Ba3CaH8 (Pm-3m) | PBE | mass density: 3.336 g cm⁻³ | mean nearest-neighbour distance: 2.552 angstrom | lattice parameter along the a axis: 6.118 angstrom | H-site bond length averaged over the 10 nearest neighbours: 2.896 angstrom
ZrPdS4 (P2/m) | rev-vdW-DF2 | mass density: 4.489 g cm⁻³ | mean nearest-neighbour distance: 2.461 angstrom | lattice parameter along the a axis: 5.641 angstrom | b-axis lattice constant: 3.620 angstrom | lattice constant c: 5.908 angstrom | angle between the a and c axes of the conventional cell: 92.31 °
ZrGe2Si3N8 (C2) | PBEsol | mass density: 4.683 g cm⁻³ | mean nearest-neighbour distance: 1.771 angstrom | lattice parameter along the a axis: 9.540 angstrom | b-axis lattice constant: 6.676 angstrom | lattice constant c: 6.518 angstrom | angle between the a and c axes of the conventional cell: 132.3 °
Y3Sc2GaN6 (P3m1) | PBE | mass density: 5.510 g cm⁻³ | mean nearest-neighbour distance: 2.321 angstrom | lattice parameter along the a axis: 3.330 angstrom | lattice constant c: 16.02 angstrom | Ga-site bond length averaged over the 6 nearest neighbours: 2.252 angstrom
Y2AlBN4 (Cm) | PBE | mass density: 4.208 g cm⁻³ | mean nearest-neighbour distance: 1.781 angstrom | lattice parameter along the a axis: 11.21 angstrom | b-axis lattice constant: 3.472 angstrom | lattice constant c: 6.208 angstrom | angle between the a and c axes of the conventional cell: 117.4 °
BiSbS3 (R3m) | r2SCAN | mass density: 5.790 g cm⁻³ | mean nearest-neighbour distance: 2.658 angstrom | lattice parameter along the a axis: 3.890 angstrom | lattice constant c: 28.03 angstrom | S-site bond length averaged over the 6 nearest neighbours: 2.886 angstrom
CsCl-type LiPb | PBEsol | mass density: 8.262 g cm⁻³ | mean nearest-neighbour distance: 3.035 angstrom | lattice parameter along the a axis: 3.504 angstrom | Pb-site bond length averaged over the 8 nearest neighbours: 3.035 angstrom [experiment: a = 3.561 Å (B2)]
BaSrNiWO6 (F-43m), -0.8% [001] uniaxial strain | r2SCAN | mass density: 7.363 g cm⁻³ | mean nearest-neighbour distance: 2.116 angstrom | min. Sr–1NN distance: 2.818 angstrom | distance from Sr to its farthest first-shell neighbor: 2.832 angstrom | mean ε_trans: 0.240 %
Cr3TiN (R-3m) | PBE | mass density: 6.272 g cm⁻³ | mean nearest-neighbour distance: 2.086 angstrom | lattice parameter along the a axis: 5.533 angstrom | lattice constant c: 6.525 angstrom | Ti-site bond length averaged over the 12 nearest neighbours: 2.733 angstrom
SiAl2 (I4/mmm) | PBE | mass density: 2.885 g cm⁻³ | mean nearest-neighbour distance: 2.727 angstrom | lattice parameter along the a axis: 2.919 angstrom | lattice constant c: 11.08 angstrom | Si-site bond length averaged over the 12 nearest neighbours: 2.791 angstrom
GaAlP2 (Cm) | r2SCAN | mass density: 3.231 g cm⁻³ | mean nearest-neighbour distance: 2.362 angstrom | lattice parameter along the a axis: 20.01 angstrom | b-axis lattice constant: 3.854 angstrom | lattice constant c: 6.345 angstrom | angle between the a and c axes of the conventional cell: 90.00 °
ZrCrNbN3 (Imm2) | PBEsol | mass density: 7.441 g cm⁻³ | mean nearest-neighbour distance: 2.119 angstrom | lattice parameter along the a axis: 3.075 angstrom | b-axis lattice constant: 4.397 angstrom | lattice constant c: 9.181 angstrom | Cr-site bond length averaged over the 6 nearest neighbours: 2.129 angstrom
GaAlAs2 (Pmc21) | PBEsol | mass density: 4.485 g cm⁻³ | mean nearest-neighbour distance: 2.452 angstrom | lattice parameter along the a axis: 4.003 angstrom | b-axis lattice constant: 6.924 angstrom | lattice constant c: 6.586 angstrom | As-site bond length averaged over the 4 nearest neighbours: 2.457 angstrom
Cd3ZnSe4 (Pc) | r2SCAN | mass density: 5.474 g cm⁻³ | mean nearest-neighbour distance: 2.555 angstrom | lattice parameter along the a axis: 6.963 angstrom | b-axis lattice constant: 8.524 angstrom | lattice constant c: 7.345 angstrom | angle between the a and c axes of the conventional cell: 90.02 °
Ge5SnN8 (I-4) | PBEsol | mass density: 5.939 g cm⁻³ | mean nearest-neighbour distance: 1.855 angstrom | lattice parameter along the a axis: 6.902 angstrom | lattice constant c: 6.972 angstrom | Sn-site bond length averaged over the 4 nearest neighbours: 2.003 angstrom
beta-germanium(IV) nitride (P63/m), initial structure: P63 | PBE | mass density: 5.054 g cm⁻³ | mean nearest-neighbour distance: 1.860 angstrom | lattice parameter along the a axis: 8.157 angstrom | lattice constant c: 3.124 angstrom | shortest Ge–X distance (X any atom): 1.858 angstrom [experiment: a = 8.028, c = 3.077 Å (β); Ge3N4 (phase not stated): density = 5.24 g/cm³ (298 K)]
AuAlBr4 (R-3m) | PBE+D3(BJ) | mass density: 5.995 g cm⁻³ | mean nearest-neighbour distance: 2.719 angstrom | lattice parameter along the a axis: 3.876 angstrom | lattice constant c: 34.72 angstrom | Br-site bond length averaged over the 3 nearest neighbours: 2.719 angstrom
InGaN2 (Pna21) | PBE | mass density: 6.416 g cm⁻³ | mean nearest-neighbour distance: 2.020 angstrom | lattice parameter along the a axis: 5.865 angstrom | b-axis lattice constant: 6.810 angstrom | lattice constant c: 5.509 angstrom | shortest Ga–X distance (X any atom): 1.965 angstrom
zinc-blende AlAs (F-43m), -1.2% uniaxial strain along [001] | PBE | mass density: 3.609 g cm⁻³ | mean nearest-neighbour distance: 2.479 angstrom | min. As–1NN distance: 2.479 angstrom | distance from As to its farthest first-shell neighbor: 2.479 angstrom | mean ε_trans: 0.392 % [experiment: unstrained AlAs (zincblende, F-43m): density = 3.76 g/cm³]
MnRu2Co (P3m1) | PBEsol | mass density: 11.04 g cm⁻³ | mean nearest-neighbour distance: 2.458 angstrom | lattice parameter along the a axis: 2.607 angstrom | lattice constant c: 8.080 angstrom | Ru-site bond length averaged over the 12 nearest neighbours: 2.594 angstrom
rutile ferrous fluoride (P42/mnm) | PBEsol | mass density: 4.342 g cm⁻³ | mean nearest-neighbour distance: 1.984 angstrom | lattice parameter along the a axis: 4.649 angstrom | lattice constant c: 3.321 angstrom | Fe-site bond length averaged over the 6 nearest neighbours: 2.069 angstrom [experiment: density = 4.28 g/cm³ (rutile), a = 4.69, c = 3.309 Å (tetragonal)]
Pb (Im-3m) | PBE | mass density: 10.88 g cm⁻³ | mean nearest-neighbour distance: 3.450 angstrom | lattice parameter along the a axis: 3.984 angstrom | Pb-site bond length averaged over the 8 nearest neighbours: 3.450 angstrom [experiment: Pb (Fm-3m): density = 11340 kg/m³ (sheet)]
Ga2Al2Sb3As (Cm) | PBE | mass density: 4.635 g cm⁻³ | mean nearest-neighbour distance: 2.593 angstrom | lattice parameter along the a axis: 16.01 angstrom | b-axis lattice constant: 4.302 angstrom | lattice constant c: 7.446 angstrom | angle between the a and c axes of the conventional cell: 117.7 °
ZrSi3O8 (R3m) | LDA | mass density: 2.136 g cm⁻³ | mean nearest-neighbour distance: 1.634 angstrom | lattice parameter along the a axis: 5.414 angstrom | lattice constant c: 27.88 angstrom | Zr-site bond length averaged over the 4 nearest neighbours: 1.911 angstrom